Computed values

[BLYP] Ti₂IrSi₂ (P4/mbm), Au atom occupying an Ir lattice site, 1 of 8 replaced: density of states within about 0.4 eV of the Fermi energy = 0.572 states/eV per atom
[GGA-PBEsol] TiPdZn₂ (F-43m), neutral Zn vacancy (next to 4 Pd and 4 Zn), 32-atom host supercell: density of states within about 0.4 eV of the Fermi energy = 0.550 states/eV per atom
[HSE] NaBa₃Ru₂O₉ (P-3m1), neutral Na-on-Ba antisite (site 1 of 2), 30-atom host supercell: density of states within about 0.4 eV of the Fermi energy = 0.415 states/eV per atom
[r²SCAN] L12 TiPd₃ (remark: doubtful: the average over energy may be far from the value at the Fermi level itself, and can even change the other way): density of states within about 0.4 eV of the Fermi energy = 0.809 states/eV per atom
[r²SCAN] diplatinum silicide (P31m): density of states within about 0.4 eV of the Fermi energy = 0.198 states/eV per atom
[HSE] La₂Pt₆Pd₂P (Cm), neutral Pt vacancy (8-fold site), 33-atom host supercell: density of states within about 0.4 eV of the Fermi energy = 0.374 states/eV per atom
[r2SCAN+SOC] Ti₃MoAl₂ (P-3m1), neutral Ti-on-Mo antisite, 54-atom host supercell: density of states within about 0.4 eV of the Fermi energy = 0.584 states/eV per atom
[HISS] LaCu₄P₃ (P4/mmm), neutral Cu vacancy, 32-atom host supercell: density of states within about 0.4 eV of the Fermi energy = 0.283 states/eV per atom
[GGA-PBEsol] Cu2GeS3 (Imm2), Rh substituting for Ge, 1 in 5: density of states within about 0.4 eV of the Fermi energy = 0.247 states/eV per atom
[HSE12] gamma2-Mn5Al8 (R3m), Sb substituting for Al (next to 7 Al and 5 Mn), 1 in 16: density of states within about 0.4 eV of the Fermi energy = 0.329 states/eV per atom, DOS spin polarization near EF = -17.32 %, total spin magnetic moment of the cell = 34.01 μ_B, maximum local spin moment = 3.826 μ_B
[HSE] Sr₃PtPd₈ (C2/m), Ag atom occupying a Pd lattice site (7-fold site), 1 of 24 replaced: density of states within about 0.4 eV of the Fermi energy = 0.438 states/eV per atom
[r²SCAN] LaNiBi (P6₃/mmc), P atom occupying a Bi lattice site, 1 of 12 replaced: density of states within about 0.4 eV of the Fermi energy = 0.485 states/eV per atom